When the fourth intermediate in the aqueous cleavage of the Si-N bond of Si(NH2)(OH)2-NHSiH3 (a cluster model of silicon nitride) by HF with H3PO4 (3 further explicit waters, etchant at 1 mol/L, its parts already together, associative path; at this point: adduct) is calculated with ωB97M-V/SMD//B3LYP-D4, the Wiberg bond index of the Si–N bond to the leaving group is 0.48, the central Si atomic charge (IAO) is 1.86 e, the intrinsic atomic orbital (IAO) charge of the departing nitrogen is -0.93 e and the WBI(Si–F, new bond) is 0.53. When the first transition state in the aqueous cleavage of the Si-N bond of Si(NH2)3-NH2 (a cluster model of silicon nitride) by HF2⁻ (6 further explicit waters, etchant at 1 mol/L, associative path; at this point: Si-F forms) is calculated with ωB97M-V/SMD//B3LYP-D4, the Wiberg bond index of the Si–N bond to the leaving group is 0.54, the central Si atomic charge (IAO) is 1.76 e, the intrinsic atomic orbital (IAO) charge of the departing nitrogen is -0.78 e and the Si-F Wiberg bond order (forming bond) is 0.14. We ran ωB97M-V/SMD//B3LYP-D4 on the third transition state in the aqueous cleavage of the Si-N bond of Si(NH2)(OH)2-N(SiH3)2 (a cluster model of silicon nitride) by water (helped by NH3) (3 further explicit waters, etchant at 1 mol/L, associative path; at this point: H transfer) and found that its Wiberg bond index of the Si–N bond to the leaving group is 0.47, its central Si atomic charge (IAO) is 1.81 e and its intrinsic atomic orbital (IAO) charge of the departing nitrogen is -1.18 e. We ran ωB97M-V/SMD//B3LYP-D4 on the second reaction intermediate for cleavage of the Si–N bond in SiF3-NHSi(NH2)3 (silicon nitride cluster model) by HF2⁻ in aqueous solution (3 further explicit waters, etchant at 1 mol/L, associative path; at this point: adduct) and found that its Wiberg bond index of the Si–N bond to the leaving group is 0.56, its central Si atomic charge (IAO) is 1.95 e and its intrinsic atomic orbital (IAO) charge of the departing nitrogen is -1.17 e. We ran ωB97M-V/SMD//B3LYP-D4 on TS3, acid (H3O⁺) hydrolysis of the Si-N bond of SiF3-N(SiH3)2 (SiN_x cluster), aq. (6 further explicit waters, etchant at 1 mol/L, associative path; at this point: H transfer) and found that its Wiberg bond index of the Si–N bond to the leaving group is 0.59, its central Si atomic charge (IAO) is 1.97 e and its intrinsic atomic orbital (IAO) charge of the departing nitrogen is -1.22 e. When TS2, aqueous hydrolysis of Si-N by water in the cluster SiF3-N(SiH3)2 (silicon nitride model) (no further explicit waters, etchant at 1 mol/L, associative path; at this point: H transfer) is calculated with ωB97M-V/SMD//B3LYP-D4, the Wiberg bond index of the Si–N bond to the leaving group is 0.52, the central Si atomic charge (IAO) is 2.02 e and the intrinsic atomic orbital (IAO) charge of the departing nitrogen is -1.28 e. When the second transition state in the aqueous cleavage of the Si-N bond of Si(OSiH3)2(NH2)-NHSiH3 (a cluster model of silicon oxynitride) by water (helped by NH3) (3 further explicit waters, etchant at 1 mol/L, associative path; at this point: H transfer) is calculated with ωB97M-V/SMD//B3LYP-D4, the Wiberg bond index of the Si–N bond to the leaving group is 0.78, the central Si atomic charge (IAO) is 1.78 e and the intrinsic atomic orbital (IAO) charge of the departing nitrogen is -1.17 e. We ran ωB97M-V/SMD//B3LYP-D4 on the seventh transition state in the aqueous cleavage of the Si-N bond of Si(NH2)2(OH)-NHSiH3 (a cluster model of silicon nitride) by HF (2 further explicit waters, etchant at 1 mol/L, associative path; at this point: Si-N breaks) and found that its Wiberg bond index of the Si–N bond to the leaving group is 0.16, its central Si atomic charge (IAO) is 1.83 e and its intrinsic atomic orbital (IAO) charge of the departing nitrogen is -0.98 e. When the second intermediate formed when the Si–N bond of the silicon nitride cluster model SiF3–NHSiH3 is cleaved by acid hydrolysis with H3O⁺ in water (4 further explicit waters, etchant at 1 mol/L, associative path; at this point: adduct) is calculated with ωB97M-V/SMD//B3LYP-D4, the Wiberg bond index of the Si–N bond to the leaving group is 0.45, the central Si atomic charge (IAO) is 2.02 e, the intrinsic atomic orbital (IAO) charge of the departing nitrogen is -0.95 e and the WBI(Si–O, new bond) is 0.71. When the aqueous-phase TS2 for Si-N bond dissociation of the silicon nitride cluster Si(NHSiH3)(OH)2-NHSiH3 by OH⁻ accompanied by N(CH3)4⁺ (3 further explicit waters, etchant at 1 mol/L, its parts already together, associative path; at this point: H transfer) is calculated with ωB97M-V/SMD//B3LYP-D4, the Wiberg bond index of the Si–N bond to the leaving group is 0.48, the central Si atomic charge (IAO) is 1.78 e and the intrinsic atomic orbital (IAO) charge of the departing nitrogen is -1.03 e. When the first transition state in the aqueous cleavage of the Si-N bond of Si(NH2)3-NH2 (a cluster model of silicon nitride) by HF (no further explicit waters, etchant at 1 mol/L, associative path; at this point: Si-F forms and H transfer) is calculated with ωB97M-V/SMD//B3LYP-D4, the Wiberg bond index of the Si–N bond to the leaving group is 0.50, the central Si atomic charge (IAO) is 1.76 e, the intrinsic atomic orbital (IAO) charge of the departing nitrogen is -0.79 e and the Si-F Wiberg bond order (forming bond) is 0.15. When the first intermediate formed when aqueous H3PO4 cleaves the Si-N bond of the silicon nitride model cluster SiF3-NHSiH3 (4 further explicit waters, etchant at 1 mol/L, associative path; at this point: adduct) is calculated with ωB97M-V/SMD//B3LYP-D4, the Wiberg bond index of the Si–N bond to the leaving group is 0.81, the central Si atomic charge (IAO) is 1.97 e, the intrinsic atomic orbital (IAO) charge of the departing nitrogen is -1.20 e and the WBI(Si–O, new bond) is 0.46.